First-principles data

[DFT (r2SCAN)] a-In–Ga–Zn–O with cation ratio In:Ga:Zn = 1:1:2, In atom (neighbours O at 2.04, 2.09, 2.14, 2.22 and 2.27 Å; nearest metal Ga at 2.99 Å; 2.83 Å from the defect) at interstitial H (charge +1; as a hydroxyl; nearest metals In at 2.5 Å, In at 2.6 Å, Zn at 2.7 Å, In at 2.8 Å and Zn at 2.8 Å) (remark: such values missed their lab check, which had only other elements; a learned potential made the glass): quadrupole coupling constant C_Q of ¹¹⁵In = 228 MHz, EFG asymmetry parameter η = 0.40
[LAK on r2SCAN geometries] low-density non-crystalline InGaZnO₄ (mass density 5.53 g/cm³), In atom (neighbours O at 2.02, 2.10, 2.18 and 2.23 Å; H at 1.88 Å; nearest metal In at 3.24 Å; 1.88 Å from the defect) at an O vacancy holding two H (charge 0; as two H on metals; the missing O was bonded to 4 In; nearest metals In at 2.1 Å, In at 2.3 Å, In at 2.3 Å, In at 2.5 Å and Zn at 3.5 Å) (remark: such values missed their lab check, which had only other elements; a learned potential made the glass; the structure isn't a minimum in HSE06): quadrupole coupling constant C_Q of ¹¹⁵In = -290 MHz, EFG asymmetry parameter η = 0.24
[LAK on r2SCAN geometries] amorphous In-Ga-Zn oxide (In:Ga:Zn = 5:1:3), In atom (bonded to 5 O at 2.05 to 2.33 Å), defect-free, quenched sample 3 (remark: such values missed their lab check, which had only other elements; a learned potential made the glass): quadrupole coupling constant C_Q of ¹¹⁵In = -304 MHz
[LAK on r2SCAN geometries] a-In–Ga–Zn–O with cation ratio In:Ga:Zn = 4:2:3, In atom (bonded to 6 O at 2.09 to 2.33 Å), quenched sample no. 3, free of defects (remark: such values missed their lab check, which had only other elements; a learned potential made the glass): quadrupole coupling constant C_Q of ¹¹⁵In = 211 MHz
[DFT (r2SCAN)] amorphous In-Ga-Zn oxide (In:Ga:Zn = 5:1:6), In atom (bonded to 6 O at 2.12 to 2.52 Å), defect-free, quenched sample 1 (remark: such values missed their lab check, which had only other elements; a learned potential made the glass): quadrupole coupling constant C_Q of ¹¹⁵In = -203 MHz, EFG asymmetry parameter η = 0.82
[DFT (r2SCAN)] non-crystalline In-Ga oxide of metal composition In:Ga = 1:2, In atom (bonded to 6 O at 2.01 to 2.55 Å), quenched sample no. 1, free of defects (remark: such values missed their lab check, which had only other elements; a learned potential made the glass): quadrupole coupling constant C_Q of ¹¹⁵In = -238 MHz, EFG asymmetry parameter η = 0.86
[LAK on r2SCAN geometries] a-In–Ga–Zn–O with cation ratio In:Ga:Zn = 2:1:3, In atom (with a share of the trapped electrons; neighbours O at 2.07, 2.19, 2.24 and 2.34 Å; nearest metal In at 2.98 Å; 3.42 Å from the defect) at an O vacancy holding one H (charge -1; as H on metal; the missing O was bonded to 2 In and 1 Zn; nearest metals Zn at 1.8 Å, In at 2.1 Å, In at 2.3 Å, In at 3.3 Å and In at 3.4 Å) (remark: such values missed their lab check, which had only other elements; a learned potential made the glass; metals trap two of the electrons, and in HSE06 such forms are almost never as stable as charge +1; includes a lasting rearrangement of the glass; the sign means little, as η is near 1): quadrupole coupling constant C_Q of ¹¹⁵In = -223 MHz, EFG asymmetry parameter η = 0.91
[DFT (r2SCAN)] a-In–Ga–Zn–O with cation ratio In:Ga:Zn = 2:1:1, In atom (bonded to 5 O; to 6 O without the defect; 2.58 Å from the defect) at an O vacancy (charge 0; the missing O was bonded to 2 In and 1 Ga; nearest metals Ga at 1.6 Å, In at 1.9 Å, In at 2.6 Å, Zn at 2.7 Å and Zn at 2.9 Å) (remark: such values missed their lab check, which had only other elements; a learned potential made the glass): quadrupole coupling constant C_Q of ¹¹⁵In = -229 MHz, EFG asymmetry parameter η = 0.88
[DFT (r2SCAN)] non-crystalline In-Ga oxide of metal composition In:Ga = 3:1, In atom (bonded to 6 O; to 7 O without the defect; 3.97 Å from the defect) at interstitial H (charge -1; as H on metal; nearest metals In at 1.8 Å, In at 2.1 Å, In at 3.1 Å, In at 3.5 Å and In at 3.7 Å) (remark: such values missed their lab check, which had only other elements; a learned potential made the glass; usually not the lowest form at this charge): quadrupole coupling constant C_Q of ¹¹⁵In = -97 MHz, EFG asymmetry parameter η = 0.32
[r2SCAN with semicore states] amorphous In-Ga oxide (In:Ga = 2:1), In atom (bonded to 7 O at 2.06 to 2.44 Å), defect-free, quenched sample 2 (remark: such values missed their lab check, which had only other elements; a learned potential made the glass): quadrupole coupling constant C_Q of ¹¹⁵In = -287 MHz
[LAK on r2SCAN geometries] non-crystalline In-Zn oxide of metal composition In:Zn = 5:1, In atom (bonded to 3 O and 1 H; to 5 O without the defect; 1.79 Å from the defect) at an O vacancy holding one H (charge +1; as H on metal; the missing O was bonded to 1 In and 2 Zn; nearest metals In at 1.8 Å, Zn at 2.1 Å, Zn at 2.7 Å, In at 3.6 Å and In at 3.6 Å) (remark: such values missed their lab check, which had only other elements; a learned potential made the glass): quadrupole coupling constant C_Q of ¹¹⁵In = 217 MHz
[DFT (r2SCAN)] amorphous In-Ga-Zn oxide (In:Ga:Zn = 2:2:1), In atom (neighbours O at 2.08, 2.18, 2.19 and 2.22 Å; H at 1.76 Å; nearest metal In at 3.30 Å; 1.76 Å from the defect) at interstitial H (charge -1; as H on metal; nearest metals In at 1.8 Å, In at 2.0 Å, Ga at 2.8 Å, In at 3.1 Å and Zn at 3.2 Å) (remark: such values missed their lab check, which had only other elements; a learned potential made the glass; usually not the lowest form at this charge; the sign means little, as η is near 1): quadrupole coupling constant C_Q of ¹¹⁵In = 357 MHz, EFG asymmetry parameter η = 0.94
[DFT (r2SCAN)] amorphous In-Ga-Zn oxide (In:Ga:Zn = 10:1:1), In atom (bonded to 6 O at 2.08 to 2.35 Å), defect-free, quenched sample 4 (remark: such values missed their lab check, which had only other elements; a learned potential made the glass): quadrupole coupling constant C_Q of ¹¹⁵In = -226 MHz, EFG asymmetry parameter η = 0.88
[DFT (r2SCAN)] amorphous form of In₂O₃, In atom (bonded to 5 O; to 6 O without the defect; 3.88 Å from the defect) at an O vacancy (charge +2; the missing O was bonded to 4 In; nearest metals In at 2.1 Å, In at 2.2 Å, In at 2.3 Å, In at 2.7 Å and In at 3.5 Å) (remark: such values missed their lab check, which had only other elements; a learned potential made the glass; the structure isn't a minimum in HSE06; includes a lasting rearrangement of the glass): quadrupole coupling constant C_Q of ¹¹⁵In = 240 MHz, EFG asymmetry parameter η = 0.35
[HSE06 on r2SCAN geometries] a-In–Ga–Zn–O with cation ratio In:Ga:Zn = 3:1:1, In atom (bonded to 6 O; to 5 O without the defect; 1.95 Å from the defect) at an O vacancy (charge +2; the missing O was bonded to 2 In and 2 Zn; nearest metals In at 2.0 Å, Zn at 2.3 Å, Zn at 2.3 Å, In at 3.0 Å and Zn at 3.4 Å) (remark: such values missed their lab check, which had only other elements; a learned potential made the glass; includes a lasting rearrangement of the glass): quadrupole coupling constant C_Q of ¹¹⁵In = -301 MHz
[HSE06 on r2SCAN geometries] amorphous In-Ga oxide (In:Ga = 1:1), In atom (with a share of the trapped electrons; neighbours O at 2.11, 2.17, 2.17, 2.37 and 2.41 Å; nearest metal In at 2.70 Å; 3.04 Å from the defect) at interstitial H (charge -1; as a hydroxyl; nearest metals In at 2.6 Å, In at 2.7 Å, Ga at 2.8 Å, In at 2.8 Å and In at 3.0 Å) (remark: such values missed their lab check, which had only other elements; a learned potential made the glass; the structure isn't a minimum in HSE06; metals trap two of the electrons, and in HSE06 such forms are almost never as stable as charge +1; includes a lasting rearrangement of the glass; the sign means little, as η is near 1): quadrupole coupling constant C_Q of ¹¹⁵In = 167 MHz, EFG asymmetry parameter η = 0.99
[DFT (r2SCAN)] non-crystalline In-Zn oxide of metal composition In:Zn = 1:2, In atom (bonded to 6 O; 3.72 Å from the defect) at interstitial H (charge +1; as a hydroxyl; nearest metals Zn at 2.3 Å, In at 2.6 Å, In at 2.8 Å, In at 2.9 Å and Zn at 3.2 Å) (remark: such values missed their lab check, which had only other elements; a learned potential made the glass): quadrupole coupling constant C_Q of ¹¹⁵In = 319 MHz, EFG asymmetry parameter η = 0.44
[LAK on r2SCAN geometries] a-In–Ga–Zn–O with cation ratio In:Ga:Zn = 3:1:2, In atom (bonded to 5 O; 3.96 Å from the defect) at an O vacancy (charge +2; the missing O was bonded to 1 In, 1 Ga and 2 Zn; nearest metals Zn at 2.0 Å, Zn at 2.3 Å, In at 2.6 Å, Ga at 2.6 Å and In at 3.3 Å) (remark: such values missed their lab check, which had only other elements; a learned potential made the glass): quadrupole coupling constant C_Q of ¹¹⁵In = -154 MHz
[DFT (r2SCAN)] a-In–Ga–Zn–O with cation ratio In:Ga:Zn = 4:1:1, In atom (bonded to 4 O and 1 H; to 5 O without the defect; 1.82 Å from the defect) at interstitial H (charge -1; as H on metal; nearest metals Zn at 1.6 Å, In at 1.8 Å, In at 3.0 Å, Ga at 3.2 Å and In at 3.2 Å) (remark: such values missed their lab check, which had only other elements; a learned potential made the glass; usually not the lowest form at this charge): quadrupole coupling constant C_Q of ¹¹⁵In = -347 MHz, EFG asymmetry parameter η = 0.48
[DFT (r2SCAN)] a-In–Ga–Zn–O with cation ratio In:Ga:Zn = 3:2:1, In atom (bonded to 5 O; 2.98 Å from the defect) at an O vacancy (charge +2; the missing O was bonded to 2 In and 2 Ga; nearest metals In at 2.2 Å, Ga at 2.2 Å, Ga at 2.3 Å, In at 2.4 Å and In at 3.0 Å) (remark: such values missed their lab check, which had only other elements; a learned potential made the glass; includes a lasting rearrangement of the glass; the sign means little, as η is near 1): quadrupole coupling constant C_Q of ¹¹⁵In = 268 MHz, EFG asymmetry parameter η = 0.99
[HSE06 on r2SCAN geometries] non-crystalline In-Zn oxide of metal composition In:Zn = 2:1, In atom (bonded to 5 O; 3.39 Å from the defect) at interstitial H (charge +1; as a hydroxyl; nearest metals Zn at 2.3 Å, In at 2.6 Å, In at 2.6 Å, Zn at 2.6 Å and In at 2.9 Å) (remark: such values missed their lab check, which had only other elements; a learned potential made the glass): quadrupole coupling constant C_Q of ¹¹⁵In = -93 MHz
[LAK on r2SCAN geometries] a-In–Ga–Zn–O with cation ratio In:Ga:Zn = 2:1:2, In atom (bonded to 6 O at 2.10 to 2.29 Å), quenched sample no. 4, free of defects (remark: such values missed their lab check, which had only other elements; a learned potential made the glass): quadrupole coupling constant C_Q of ¹¹⁵In = -112 MHz